Simulation summary

According to r2SCAN, an O atom (bonded to 1 In, 1 Ga and 1 Zn; 3.53 Å from the defect) at an O vacancy (charge +2; the missing O was bonded to 2 In, 1 Ga and 1 Zn; nearest metals Zn at 2.2 Å, In at 2.5 Å, In at 2.6 Å, Ga at 3.0 Å and Ga at 3.3 Å) in low-density amorphous InGaZnO4 (5.53 g/cm³) (remark: such values missed their lab check; a learned potential made the glass; includes a lasting rearrangement of the glass) has a quadrupole coupling C_Q of ¹⁷O of 5.54 MHz and a field-gradient asymmetry η of 0.17.
At the LAK on r2SCAN geometries level, an O atom (bonded to 3 Ga; 2.56 Å from the defect) at interstitial H (charge +1; as a hydroxyl; nearest metals Ga at 2.2 Å, Ga at 2.3 Å, Ga at 2.6 Å, Ga at 2.9 Å and Ga at 2.9 Å) in a-Ga2O3 (remark: such values missed their lab check; a learned potential made the glass; includes a lasting rearrangement of the glass) shows a quadrupole coupling C_Q of ¹⁷O of 4.79 MHz.
At the r2SCAN level, an O atom (bonded to 3 In and 1 Ga; 2.55 Å from the defect) at interstitial H (charge +1; as a hydroxyl; nearest metals In at 2.4 Å, In at 2.5 Å, Ga at 2.6 Å, In at 2.8 Å and In at 3.0 Å) in amorphous 2:1:1 indium-gallium-zinc oxide (remark: such values missed their lab check; a learned potential made the glass) shows a quadrupole coupling C_Q of ¹⁷O of 1.76 MHz and a field-gradient asymmetry η of 0.80.
At the r2SCAN level, an O atom (bonded to 2 In, 1 Ga and 1 Zn; 3.73 Å from the defect) at interstitial H (charge -1; as H on metal; nearest metals In at 1.8 Å, In at 2.0 Å, Ga at 2.1 Å, In at 2.6 Å and In at 3.5 Å) in amorphous 4:2:3 indium-gallium-zinc oxide (remark: such values missed their lab check; a learned potential made the glass; usually not the lowest form at this charge) shows a quadrupole coupling C_Q of ¹⁷O of 2.60 MHz and a field-gradient asymmetry η of 0.31.
According to r2SCAN, an O atom (bonded to 3 In at 2.07 to 2.22 Å) in a-In2O3 (non-defective cell, melt-quench realization 3) (remark: such values missed their lab check; a learned potential made the glass) has a quadrupole coupling C_Q of ¹⁷O of 3.98 MHz and a field-gradient asymmetry η of 0.59.
According to r2SCAN with semicore states, an O atom (bonded to 2 In and 2 Zn at 1.92 to 2.31 Å) in amorphous 5:1:3 indium-gallium-zinc oxide (non-defective cell, melt-quench realization 3) (remark: such values missed their lab check; a learned potential made the glass; the sign means little, as η is near 1) has a quadrupole coupling C_Q of ¹⁷O of 2.99 MHz.
According to r2SCAN, an O atom (bonded to 2 In and 2 Zn; to 3 In and 1 Zn without the defect; 2.53 Å from the defect) at an O vacancy holding one H (charge -1; as H on metal; the missing O was bonded to 3 In and 1 Zn; nearest metals In at 1.7 Å, In at 2.1 Å, In at 2.5 Å, In at 2.7 Å and Zn at 3.7 Å) in amorphous 3:1:2 indium-gallium-zinc oxide (remark: such values missed their lab check; a learned potential made the glass; it may ionize in a larger cell; metals trap two of the electrons, and in HSE06 such forms are almost never as stable as charge +1) has a quadrupole coupling C_Q of ¹⁷O of 2.76 MHz and a field-gradient asymmetry η of 0.11.
At the HSE06 on r2SCAN geometries level, an O atom (bonded to 2 Ga and 1 Zn at 1.84 to 2.03 Å) in amorphous In-Ga-Zn oxide (In:Ga:Zn = 1:3:2) (defect-free, quenched sample 7) (remark: such values missed their lab check; a learned potential made the glass) shows a quadrupole coupling C_Q of ¹⁷O of 5.46 MHz.
According to r2SCAN, an O atom (bonded to 3 In and 1 Zn; 3.30 Å from the defect) at an O vacancy (charge 0; the missing O was bonded to 2 In and 2 Zn; nearest metals Zn at 1.6 Å, In at 2.0 Å, Zn at 2.1 Å, In at 2.3 Å and Zn at 3.4 Å) in amorphous indium zinc oxide with an atomic In:Zn ratio of 1:1 (remark: such values missed their lab check; a learned potential made the glass; it may ionize in a larger cell) has a quadrupole coupling C_Q of ¹⁷O of -1.97 MHz and a field-gradient asymmetry η of 0.65.
At the LAK on r2SCAN geometries level, an O atom (bonded to 1 In and 2 Ga; 3.90 Å from the defect) at interstitial H (charge +1; as a hydroxyl; nearest metals Ga at 2.4 Å, In at 2.6 Å, In at 2.6 Å, In at 2.9 Å and In at 3.2 Å) in amorphous indium gallium oxide with an atomic In:Ga ratio of 1:1 (remark: such values missed their lab check; a learned potential made the glass) shows a quadrupole coupling C_Q of ¹⁷O of -4.11 MHz.
At the LAK on r2SCAN geometries level, an O atom (bonded to 1 In and 3 Zn; 3.27 Å from the defect) at an O vacancy (charge +2; the missing O was bonded to 4 Zn; nearest metals Zn at 2.1 Å, Zn at 2.5 Å, Zn at 2.6 Å, Zn at 2.7 Å and Zn at 3.7 Å) in amorphous indium zinc oxide with an atomic In:Zn ratio of 1:5 (remark: such values missed their lab check; a learned potential made the glass; includes a lasting rearrangement of the glass) shows a quadrupole coupling C_Q of ¹⁷O of 3.22 MHz.
According to LAK on r2SCAN geometries, an O atom (bonded to 1 In, 1 Ga and 1 Zn; 2.49 Å from the defect) at interstitial H (charge -1; as H on metal; nearest metals Ga at 1.7 Å, Zn at 2.0 Å, Zn at 2.4 Å, Zn at 2.8 Å and Zn at 3.2 Å) in amorphous 2:1:3 indium-gallium-zinc oxide (remark: such values missed their lab check; a learned potential made the glass; usually not the lowest form at this charge) has a quadrupole coupling C_Q of ¹⁷O of 5.36 MHz.
According to LAK on r2SCAN geometries, an O atom (bonded to 2 In, 1 Ga and 1 Zn at 1.91 to 2.30 Å) in amorphous 10:1:1 indium-gallium-zinc oxide (non-defective cell, melt-quench realization 3) (remark: such values missed their lab check; a learned potential made the glass) has a quadrupole coupling C_Q of ¹⁷O of 3.67 MHz.
At the HSE06 on r2SCAN geometries level, an O atom (bonded to 1 In and 3 Zn; 3.63 Å from the defect) at an O vacancy (charge +2; the missing O was bonded to 2 In and 2 Zn; nearest metals In at 2.5 Å, Zn at 2.6 Å, Zn at 2.6 Å, Zn at 2.6 Å and In at 2.7 Å) in amorphous In-Ga-Zn oxide (In:Ga:Zn = 5:1:6) (remark: such values missed their lab check; a learned potential made the glass) shows a quadrupole coupling C_Q of ¹⁷O of -3.14 MHz.
At the r2SCAN level, an O atom (bonded to 2 Ga; to 3 Ga without the defect; 2.45 Å from the defect) at interstitial H (charge -1; as H on metal; nearest metals Ga at 1.6 Å, Ga at 2.0 Å, Ga at 2.4 Å, In at 3.1 Å and Ga at 3.2 Å) in amorphous indium gallium oxide with an atomic In:Ga ratio of 1:5 (remark: such values missed their lab check; a learned potential made the glass; usually not the lowest form at this charge) shows a quadrupole coupling C_Q of ¹⁷O of -6.33 MHz and a field-gradient asymmetry η of 0.49.
According to LAK on r2SCAN geometries, an O atom (bonded to 2 In and 2 Zn; 3.48 Å from the defect) at an O vacancy holding two H (charge 0; as two H on metals; the missing O was bonded to 1 Ga and 3 Zn; nearest metals Zn at 2.0 Å, Zn at 2.1 Å, Ga at 2.6 Å, Zn at 2.8 Å and Zn at 3.3 Å) in amorphous 1:3:6 indium-gallium-zinc oxide (remark: such values missed their lab check; a learned potential made the glass) has a quadrupole coupling C_Q of ¹⁷O of 1.92 MHz.
According to LAK on r2SCAN geometries, an O atom (bonded to 1 In, 1 Ga and 1 Zn; to 1 In, 1 Ga and 2 Zn without the defect; 1.74 Å from the defect) at an O vacancy (charge +2; the missing O was bonded to 1 In, 1 Ga and 1 Zn; nearest metals Ga at 1.9 Å, In at 2.1 Å, Zn at 2.3 Å, Zn at 3.2 Å and Zn at 3.3 Å) in amorphous 1:1:4 indium-gallium-zinc oxide (remark: such values missed their lab check; a learned potential made the glass; includes a lasting rearrangement of the glass) has a quadrupole coupling C_Q of ¹⁷O of 4.50 MHz.
According to LAK on r2SCAN geometries, an O atom (bonded to 3 In and 1 Zn at 1.95 to 2.64 Å) in amorphous 2:1:2 indium-gallium-zinc oxide (non-defective cell, melt-quench realization 4) (remark: such values missed their lab check; a learned potential made the glass) has a quadrupole coupling C_Q of ¹⁷O of 2.47 MHz.